Computed values

With LDA, we obtain for Sb substituting for Mg (site 2 of 2) in Mg6CdZnO8 (Cmmm) (1 in 12) (remark: doubtful: it includes the strain energy of another functional's geometry) a substitution energy of 7.00 eV.
With HSE, we obtain for the HfAuAg (100) surface (P4/nmm) (6.9 Å film) (remark: doubtful: it includes the strain energy of another functional's geometry) a surface energy of 1.60 J/m2.
With r²SCAN, we obtain for a neutral Pt vacancy (next to 8 Pt and 4 Y) in YPt6Ga (P4/mmm) (32-atom cell, from the pure elements) a formation energy of 1.51 eV.
With HSE, we obtain for mercury incorporated on the indium sublattice (6-fold site) in ordered In0.5Ga0.5S0.75Te0.25 (Pm) (1 in 8) (remark: doubtful: it includes the strain energy of another functional's geometry) a substitution energy of 0.98 eV.
Calculations on the Ru3Ir (100) surface (Pmmn) (8.5 Å film) with r²SCAN yield a surface energy of 2.80 J/m2.
Calculations on the Zr5Ru (100) surface (C2/m) (20.5 Å film) with LDA yield a density of states within about 0.2 eV of the Fermi level of 1.250 states/eV per atom.
With SevenNet-l3i5 (machine-learned potential), we obtain for the SrPdNiSb2 (100) surface (P4/nmm) (6.8 Å film) a surface energy of 0.54 J/m2.
Calculations on LaInO3 (Imma) with AM05 (remark: doubtful: it includes the strain energy of another functional's geometry) yield a formation energy of -2.48 eV/atom.
With EAM (force field), we obtain for Ag2Cu7 (C2/m) a lowest optical phonon at the zone centre (negative if imaginary) of 70.70 cm⁻¹.
With r²SCAN, we obtain for the K2Li2SnTe4 (110) surface (Fmm2) (17.3 Å film) a computed smallest direct gap of 1.500 eV.
With r²SCAN, we obtain for HfPo (P63/mmc) a formation energy of -0.17 eV/atom.
Calculations on the HgZn2SSe2 (010) surface (Cm) (4.0 Å film) with r²SCAN+D4+SOC yield an ionization energy of 5.97 eV.
With SOGGA, we obtain for a sheet of Mo4S5Se2Te (remark: doubtful) an ionization energy of 5.29 eV.
With r²SCAN, we obtain for mercury incorporated on the zinc sublattice in Pd8Zn2P (P4/mmm) (1 in 8) a density of states within about 0.4 eV of the Fermi level of 0.620 states/eV per atom.
With rVV10, we obtain for an atomically thin sheet of SnI2O6F2 (P21) (2 layers) (remark: doubtful) an ionization energy of 7.32 eV.
With LDA, we obtain for an atomically thin sheet of Ga2SnI6 (R3) (1 layer) a hole mass (harmonic mean over directions) of 2.111 m_e.